NbYBa2O6 (Fm-3m, cubic) (uniaxial strain ∥ [111]: +1%) was studied in DFT-LDA (remark: doubtful), where its hole mass (harmonic mean over directions) equals 1.379 m_e.
dimorphite (As4S3) ((001) plane strained biaxially by -1%) was studied in SCAN, where its hole mass (harmonic mean over directions) equals 1.712 m_e.
Within DFT (r2SCAN), YInGaN3 (Imm2) (remark: doubtful) is found to have a hole mass (harmonic mean over directions) of 0.487 m_e.
TiBi2CaO6 (R3, rhombohedral) was studied in LAK, where its hole mass (harmonic mean over directions) equals 3.082 m_e.
AlYO3 (Pnma, orthorhombic) ((100) biaxial strain, ε_∥ = +3%, ε_⊥ = 0) was studied in DFT (r2SCAN), where its hole mass (harmonic mean over directions) equals 1.040 m_e, its energy relative to the unstrained cell equals 26.86 meV/atom and its mean in-plane stress, positive in tension equals 13.58 GPa.
C2F3N (Cmc2_1, orthorhombic) (at a pressure of 3 GPa) was studied in rVV10 (remark: doubtful), where its hole mass (harmonic mean over directions) equals 5.524 m_e.
Within SOGGA, La2GdO4Cl (P4/mmm, tetragonal) is found to have a hole mass (harmonic mean over directions) of 1.524 m_e and a largest spin moment on one atom of 6.777 μB.
Within rev-vdW-DF2, As2S2Se (R3m, rhombohedral) ((0001) plane strained biaxially by +1%) (remark: doubtful) is found to have a hole mass (harmonic mean over directions) of 0.512 m_e.
Within DFT (PBEsol), ordered Hf0.25Ti0.75O2 (Cm, monoclinic) ((001) plane strained biaxially by +2%) is found to have a hole mass (harmonic mean over directions) of 2.305 m_e, an energy relative to the unstrained cell of 7.538 meV/atom and a mean in-plane stress, positive in tension of 5.201 GPa.
Within rVV10, C7H5Br2NO2 (P-1, triclinic) (at a pressure of 2 GPa) (remark: doubtful) is found to have a hole mass (harmonic mean over directions) of 2.543 m_e.
post-perovskite Al2O3 (at a pressure of 3 GPa) was studied in DFT (r2SCAN), where its hole mass (harmonic mean over directions) equals 1.056 m_e.
Na2H2Te (C2/c, monoclinic) was studied in DFT (r2SCAN) (remark: doubtful), where its hole mass (harmonic mean over directions) equals 1.395 m_e.